| Formula | Symmetry | Case | Method | Remark | Density of states N(E) averaged over approximately E_F ± 0.4 eV [states/eV per atom] |
|---|---|---|---|---|---|
| Ga₂Pt₃La | P6/mmm, #191 | - | DFT-r2SCAN | - | 0.356 |
| ReWO₆ | P4/mmm, #123 | neutral V_Re center, 32-site supercell | DFT-PBEsol | doubtful | 0.444 |
| HfBaCCl | R3m, #160 | - | revPBE | - | 0.352 |
| TiMoS2Te2 | P3m1 | Ga substituting for Ti, 1 in 4 | PBE+D3(BJ) | - | 0.324 |
| NbVN2 | P-6m2 | Zr substituting for Nb, 25% Zr | DFT-r2SCAN | doubtful | 0.286 |
| B2 PdAl | Pm-3m, #221 | - | DFT-PBEsol | - | 0.310 |
| ordered InP₀.₅Sb₀.₅ | R3m, #160 | neutral Pᵢ center, 28-site supercell | DFT-PBEsol | - | 0.143 |
| Ge₂SiC | P-4m2, #115 | Sb_Ge center, 1/16 substitution | rev-vdW-DF2 | - | 0.130 |
| PtLi₂Sb | F-43m, #216 | Bi_Sb center, 1/8 substitution | RPBE | - | 0.299 |
| AgAl | P3m1 | - | DFT-r2SCAN | - | 0.310 |
| HfSnTe4 | P2/m | - | r2SCAN+D3(BJ) | - | 0.376 |
| Ge₃C | R3m, #160 | neutral Ge_C center, 28-site supercell | DFT-PBEsol | - | 0.159 |